Calculated properties

[HSE06 hybrid DFT] 4H-SiC, Vac_Si-S_C pair, 4H polytype, charge -1, spin 1/2, on the hexagonal site of C and the quasi-cubic site of Si, about C1 symmetry, nucleus: C with 3 Si at 1.79 Å, 3.41 Å from the atom with the most spin: isotropic ¹³C hyperfine coupling constant = 7.74 MHz, axial component b of the carbon-13 hyperfine tensor (A∥ = a + 2b) = 3.36 MHz, site spin magnetisation (Voronoi-cell integration) = 0.033 electrons, s-projected spin magnetization within the atom's PAW sphere = 0.002 electrons, Np↑ − Np↓ in the atom's PAW sphere = 0.017 electrons
[r2SCAN on HSE06 geometries] C (Fd-3m), S_C defect, charge -1, spin 1/2, about C2v symmetry, nucleus: C with 4 C at 1.53 to 1.58 Å, 2.67 Å from the atom with the most spin, mean of 2 alike (remark: probably depends on the cell's size; in a test radical the isotropic part was over 25% off the all-electron value): isotropic ¹³C hyperfine coupling constant = 70.7 MHz, axial component b of the carbon-13 hyperfine tensor (A∥ = a + 2b) = 0.56 MHz